Simulation summary

r²SCAN and r²SCAN+rVV10 predicts that C$_{8}$H$_{10}$K$_{2}$N$_{2}$Zn (C2/c) has a highest infrared-active longitudinal optical mode frequency of 3531 1/cm. r²SCAN gives D019 Fe$_{3}$Ge (P6$_{3}$/mmc) (temp. 600 K) a median phonon mean free path for heat conduction of 2.6 nm, a median group velocity of heat-carrying phonons of 2.3 km s⁻¹ and a median relaxation time of heat-carrying phonons of 1.1 ps.